Within MACE-MPA-0+D3(BJ) (machine-learned potential), W3Se5S in Cm, monoclinic is found to have an isotropic shear modulus μ (Hill approximation) of 43.61 GPa, a Hill Young's modulus EH of 107.5 GPa, a highest zone-center phonon frequency of the computed cell of 359.0 cm-1, a ΔE_mix vs. R3m WS2 and R3m WSe2 of 7.882 meV atom⁻¹ and a polycrystalline Poisson's ratio ν (Hill average) of 0.233. NbCuO3 in P21/c, monoclinic was studied in SevenNet-0 (machine-learned potential), where its isotropic shear modulus μ (Hill approximation) equals 39.25 GPa, its Hill Young's modulus EH equals 108.7 GPa, its polycrystalline Poisson's ratio ν (Hill average) equals 0.385, its polycrystalline longitudinal sound velocity equals 5.961 km/s, its polycrystalline shear wave velocity equals 2.582 km/s and its Debye temperature ΘD from the average sound velocity equals 384.4 K. Al2SiSe in I-42d, tetragonal was studied in SevenNet-l3i5 (machine-learned potential), where its isotropic shear modulus μ (Hill approximation) equals 20.96 GPa, its Hill Young's modulus EH equals 56.29 GPa, its c11 equals 81.34 GPa, its c12 equals 52.37 GPa, its c13 equals 46.94 GPa and its c33 equals 82.18 GPa. Within MACE-MPA-0 (machine-learned potential), Au4Pt2Ca in I4/mmm, tetragonal is found to have an isotropic shear modulus μ (Hill approximation) of 27.17 GPa, a Hill Young's modulus EH of 75.64 GPa, a c11 of 139.0 GPa, a c12 of 117.4 GPa, a c13 of 83.64 GPa and a c33 of 205.7 GPa. Ca2SnTe3 in P-3m1 was studied in PET-OMat-S (machine-learned potential), where its isotropic shear modulus μ (Hill approximation) equals 23.03 GPa, its Hill Young's modulus EH equals 57.32 GPa, its c11 equals 64.63 GPa, its c12 equals 18.74 GPa, its c13 equals 26.93 GPa and its c33 equals 62.09 GPa. Within PET-OMat-S (machine-learned potential), Al6Rh3WNb2 in Cmmm, orthorhombic is found to have an isotropic shear modulus μ (Hill approximation) of 75.64 GPa, a Hill Young's modulus EH of 197.2 GPa, a highest zone-center phonon frequency of the computed cell of 347.0 cm-1, a ΔE_mix vs. P4/mmm NbRhAl2 and P4/mmm WRhAl2 of 1.186 meV atom⁻¹, a polycrystalline Poisson's ratio ν (Hill average) of 0.303 and a polycrystalline longitudinal sound velocity of 5.877 km/s. ordered Cd0.25Hg0.25Zn0.5Se in Pm, monoclinic was studied in r²SCAN, where its isotropic shear modulus μ (Hill approximation) equals 20.95 GPa, its Hill Young's modulus EH equals 55.99 GPa, its highest zone-center phonon frequency of the computed cell equals 215.4 cm-1, its ΔE_mix vs. Pmn21 HgZnSe2 and Pmn21 CdZnSe2 equals 0.539 meV atom⁻¹, its polycrystalline Poisson's ratio ν (Hill average) equals 0.336 and its polycrystalline longitudinal sound velocity equals 3.718 km/s. ZnCaBaP2 in Cmc21, orthorhombic was studied in PET-OMat-S (machine-learned potential), where its isotropic shear modulus μ (Hill approximation) equals 31.05 GPa, its Hill Young's modulus EH equals 76.50 GPa, its polycrystalline Poisson's ratio ν (Hill average) equals 0.232, its polycrystalline longitudinal sound velocity equals 4.717 km/s, its polycrystalline shear wave velocity equals 2.787 km/s and its Debye temperature ΘD from the average sound velocity equals 313.1 K. Within GGA-PBEsol, ordered GaP0.5Sb0.25As0.25 in Pm, monoclinic is found to have an isotropic shear modulus μ (Hill approximation) of 41.98 GPa, a Hill Young's modulus EH of 104.9 GPa, a highest zone-center phonon frequency of the computed cell of 363.7 cm-1, a ΔE_mix vs. Pmc21 Ga2PSb and Pmc21 Ga2PAs of 13.67 meV atom⁻¹, a polycrystalline Poisson's ratio ν (Hill average) of 0.250 and an empirical-model Hv of 6.339 GPa. Pt2AgS3 in P-3m1 was studied in PET-OMat-S+D3(BJ) (machine-learned potential), where its isotropic shear modulus μ (Hill approximation) equals 28.09 GPa, its Hill Young's modulus EH equals 75.42 GPa, its c11 equals 143.2 GPa, its c12 equals 63.36 GPa, its c13 equals 58.17 GPa and its c33 equals 91.93 GPa. Within PET-OMat-S (machine-learned potential), Pd5Au in Cmmm is found to have an isotropic shear modulus μ (Hill approximation) of 34.41 GPa, a Hill Young's modulus EH of 96.31 GPa, a polycrystalline Poisson's ratio ν (Hill average) of 0.399, a polycrystalline longitudinal sound velocity of 4.004 km/s, a polycrystalline shear wave velocity of 1.639 km/s and a Debye temperature ΘD from the average sound velocity of 220.3 K. Within MACE-MPA-0 (machine-learned potential), GaCoFeCr in F-43m, cubic is found to have an isotropic shear modulus μ (Hill approximation) of 79.29 GPa, a Hill Young's modulus EH of 205.9 GPa, a c11 of 215.8 GPa, a c12 of 147.9 GPa, a c44 of 138.2 GPa and a polycrystalline Poisson's ratio ν (Hill average) of 0.299. ordered CdSe0.25S0.5Te0.25 in Cm, monoclinic was studied in Stillinger-Weber (force field), where its isotropic shear modulus μ (Hill approximation) equals 31.14 GPa, its Hill Young's modulus EH equals 78.30 GPa, its highest zone-center phonon frequency of the computed cell equals 357.4 cm-1, its ΔE_mix vs. Cm Cd4Se3Te and Cm Cd4S3Te equals 1.258 meV atom⁻¹, its polycrystalline Poisson's ratio ν (Hill average) equals 0.257 and its polycrystalline longitudinal sound velocity equals 4.197 km/s. FrKCl2 in R-3m was studied in PBEsol+SOC, where its isotropic shear modulus μ (Hill approximation) equals 7.58 GPa, its Hill Young's modulus EH equals 19.58 GPa, its c11 equals 24.00 GPa, its c12 equals 8.92 GPa and its c13 equals 12.93 GPa. Sc3RhCo2Ge3 in Amm2 was studied in PET-OMat-S (machine-learned potential), where its isotropic shear modulus μ (Hill approximation) equals 68.56 GPa, its Hill Young's modulus EH equals 175.5 GPa, its polycrystalline Poisson's ratio ν (Hill average) equals 0.280, its polycrystalline longitudinal sound velocity equals 5.781 km/s, its polycrystalline shear wave velocity equals 3.198 km/s and its Debye temperature ΘD from the average sound velocity equals 422.9 K. W2NiIr3Co2 in Pm was studied in MACE-MPA-0 (machine-learned potential), where its isotropic shear modulus μ (Hill approximation) equals 157.1 GPa, its Hill Young's modulus EH equals 407.1 GPa, its highest zone-center phonon frequency of the computed cell equals 223.3 cm-1, its ΔE_mix vs. Ama2 WIr2Co and Ama2 WNi2Co equals 8.290 meV atom⁻¹, its polycrystalline Poisson's ratio ν (Hill average) equals 0.295 and its polycrystalline longitudinal sound velocity equals 5.577 km/s. Rh4CuNiAl6 in C2/m was studied in PET-OMat-S (machine-learned potential), where its isotropic shear modulus μ (Hill approximation) equals 66.75 GPa, its Hill Young's modulus EH equals 176.7 GPa, its highest zone-center phonon frequency of the computed cell equals 357.8 cm-1, its ΔE_mix vs. Cmmm Rh2CuAl3 and Cmmm Rh2NiAl3 equals 1.763 meV atom⁻¹, its polycrystalline Poisson's ratio ν (Hill average) equals 0.323 and its polycrystalline longitudinal sound velocity equals 5.946 km/s. HfGeO4 in P4/nbm, tetragonal was studied in SevenNet-0 (machine-learned potential), where its isotropic shear modulus μ (Hill approximation) equals 70.13 GPa, its Hill Young's modulus EH equals 191.5 GPa, its c11 equals 342.4 GPa, its c12 equals 206.3 GPa, its c13 equals 146.4 GPa and its c33 equals 451.7 GPa. CdLi2SiSe4 in I-42m, tetragonal was studied in r²SCAN, where its isotropic shear modulus μ (Hill approximation) equals 16.88 GPa, its Hill Young's modulus EH equals 44.21 GPa, its c11 equals 59.06 GPa, its c12 equals 37.83 GPa, its c13 equals 28.86 GPa and its c33 equals 45.99 GPa. ordered Cs0.5Na0.5MgBi in P4mm, tetragonal was studied in PET-MAD-S 1.6+D3(BJ) (machine-learned potential), where its isotropic shear modulus μ (Hill approximation) equals 11.19 GPa, its Hill Young's modulus EH equals 28.01 GPa, its c11 equals 49.41 GPa, its c12 equals 1.58 GPa, its c13 equals 11.00 GPa and its c33 equals 26.31 GPa. VTaNbC3 in I4mm was studied in MACE-MPA-0 (machine-learned potential), where its isotropic shear modulus μ (Hill approximation) equals 190.9 GPa, its Hill Young's modulus EH equals 477.0 GPa, its c11 equals 585.8 GPa, its c12 equals 254.1 GPa, its c13 equals 141.7 GPa and its c33 equals 612.1 GPa. Na2CsF3 in Immm, orthorhombic was studied in SevenNet-l3i5 (machine-learned potential), where its isotropic shear modulus μ (Hill approximation) equals 15.76 GPa, its Hill Young's modulus EH equals 40.13 GPa, its polycrystalline Poisson's ratio ν (Hill average) equals 0.273, its polycrystalline longitudinal sound velocity equals 3.765 km/s, its polycrystalline shear wave velocity equals 2.104 km/s and its Debye temperature ΘD from the average sound velocity equals 264.4 K. Within SevenNet-l3i5 (machine-learned potential), PtGa2In6O8 in Fm-3m, cubic is found to have an isotropic shear modulus μ (Hill approximation) of 34.28 GPa, a Hill Young's modulus EH of 93.57 GPa, a c11 of 191.5 GPa, a c12 of 77.38 GPa, a c44 of 24.06 GPa and a polycrystalline Poisson's ratio ν (Hill average) of 0.365. Within MACE-MPA-0 (machine-learned potential), Co2Ni2IrAl5 in C2/m is found to have an isotropic shear modulus μ (Hill approximation) of 83.75 GPa, a Hill Young's modulus EH of 218.9 GPa, a highest zone-center phonon frequency of the computed cell of 358.9 cm-1, a ΔE_mix vs. C2/m Co2Ni3Al5 and C2/m Co2Ir3Al5 of 0.633 meV atom⁻¹, a polycrystalline Poisson's ratio ν (Hill average) of 0.306 and a polycrystalline longitudinal sound velocity of 6.286 km/s. Within GGA-PBEsol, Zr4TiZn5 in P4/mmm is found to have an isotropic shear modulus μ (Hill approximation) of 47.22 GPa, a Hill Young's modulus EH of 125.1 GPa, a c11 of 147.6 GPa, a c12 of 101.8 GPa, a c13 of 106.3 GPa and a c33 of 146.8 GPa. Within SevenNet-l3i5 (machine-learned potential), Co2Zr2Sc3 in C2/m, monoclinic is found to have an isotropic shear modulus μ (Hill approximation) of 20.69 GPa, a Hill Young's modulus EH of 56.48 GPa, a polycrystalline Poisson's ratio ν (Hill average) of 0.365, a polycrystalline longitudinal sound velocity of 4.312 km/s, a polycrystalline shear wave velocity of 1.986 km/s and a Debye temperature ΘD from the average sound velocity of 246.7 K. Within PET-MAD-S 1.6 (machine-learned potential), CuAuPtTi in I-4m2, tetragonal is found to have an isotropic shear modulus μ (Hill approximation) of 53.82 GPa, a Hill Young's modulus EH of 146.1 GPa, a c11 of 206.4 GPa, a c12 of 142.8 GPa, a c13 of 149.0 GPa and a c33 of 255.0 GPa. Within SevenNet-l3i5 (machine-learned potential), ordered Nb2.5Ta0.5Ge2 in P4/m, tetragonal is found to have an isotropic shear modulus μ (Hill approximation) of 72.84 GPa, a Hill Young's modulus EH of 190.2 GPa, a c11 of 240.1 GPa, a c12 of 114.4 GPa, a c13 of 130.5 GPa and a c33 of 233.4 GPa. ordered Ba0.75Ca0.25ZnSn in C2/m, monoclinic was studied in SevenNet-l3i5 (machine-learned potential), where its isotropic shear modulus μ (Hill approximation) equals 13.65 GPa, its Hill Young's modulus EH equals 36.10 GPa, its highest zone-center phonon frequency of the computed cell equals 162.8 cm-1, its polycrystalline Poisson's ratio ν (Hill average) equals 0.322, its polycrystalline longitudinal sound velocity equals 3.112 km/s and its polycrystalline shear wave velocity equals 1.595 km/s. ordered K0.5Na0.5TaO3 in P4/mmm, tetragonal was studied in SevenNet-0 (machine-learned potential), where its isotropic shear modulus μ (Hill approximation) equals 107.1 GPa, its Hill Young's modulus EH equals 270.3 GPa, its c11 equals 326.7 GPa, its c12 equals 163.5 GPa, its c13 equals 78.41 GPa and its c33 equals 410.4 GPa. MoZnN2 in P63/mmc, hexagonal was studied in GGA-PBEsol, where its isotropic shear modulus μ (Hill approximation) equals 114.2 GPa, its Hill Young's modulus EH equals 301.1 GPa, its c11 equals 530.4 GPa, its c12 equals 201.2 GPa and its c13 equals 137.4 GPa. Within MACE-MPA-0 (machine-learned potential), Rh4MnSr2Sb3 in P-4m2, tetragonal (remark: not the ground state) is found to have an isotropic shear modulus μ (Hill approximation) of 30.35 GPa, a Hill Young's modulus EH of 81.31 GPa, a c11 of 118.8 GPa, a c12 of 48.34 GPa, a c13 of 77.40 GPa and a c33 of 129.2 GPa.